crystal, symmetry, system, method, remark, defect formation energy [eV]
Ta3MoS7Se, R3m, "neutral N interstitial, 36-atom cell, from the pure elements", r2SCAN+D3(BJ), -, 1.49
Ga9Mg2Zn, P4/mmm, "neutral Mg self-interstitial, relative to the pure elements, supercell of 24 atoms", HSE06, doubtful: it includes the strain energy of another functional's geometry, 0.49
N8TaY3Zr3, R-3m, "neutral Zr vacancy defect, relative to the pure elements, supercell of 30 atoms", HSE06, doubtful: it includes the strain energy of another functional's geometry, 6.71
C3Ge7Si2, Cm, "neutral Ge vacancy defect (site 1 of 7), relative to the pure elements, supercell of 36 atoms", PET-OMAD-S (machine-learned potential), -, 0.84
Hf5In3, Cmmm, "neutral B at an interstitial site, supercell of 32 atoms, under hafnium-rich conditions", PBEsol, -, -0.46
Ge8S3Se4Te, Pm, "neutral S vacancy (site 2 of 3), 32-atom cell, from the pure elements", PET-MAD-S 1.6 (machine-learned potential), doubtful: it includes the strain energy of another functional's geometry, 2.33
BaMg4Pd, Pmma, "neutral Ba vacancy defect, relative to the pure elements, supercell of 24 atoms", PET-MAD-S 1.6 (machine-learned potential), -, 2.11
Cu2Pd5Sb, Fmmm, "neutral Sb on the Pd site (site 2 of 3), relative to the pure elements, supercell of 32 atoms", PBEsol, -, 0.24
CdSTe2Zn2, I-4m2, "neutral Cd on the Zn site, relative to the pure elements, supercell of 30 atoms", HSE06, -, 0.11
yttrium scandate, R3, "neutral O vacancy defect (site 2 of 2), relative to the pure elements, supercell of 30 atoms", r2SCAN+D3(BJ)-ATM, -, 7.07
AsN2U2, P-3m1, "neutral As vacancy defect, relative to the pure elements, supercell of 30 atoms", PBEsol, -, 3.40
Hf2S3Se, Pm, "neutral S self-interstitial, relative to the pure elements, supercell of 24 atoms", PET-MAD-S 1.6+D3(BJ) (machine-learned potential), -, 1.19
CaCu3O12Sn4, Im-3, "neutral Cu vacancy defect, relative to the pure elements, supercell of 40 atoms", r2SCAN, -, 3.69
CrNTi, P4/nmm, "neutral Ti on the Cr site, relative to the pure elements, supercell of 24 atoms", PET-OMat-S (machine-learned potential), -, -0.13
CoHfMoTi, F-43m, "neutral Mo on the Hf site, relative to the pure elements, supercell of 32 atoms", PET-OMat-S (machine-learned potential), -, 0.26
In2Al4AsSb5, P1, "neutral Al vacancy (site 4 of 4), 24-atom cell, from the pure elements", PBEsol, doubtful, 2.02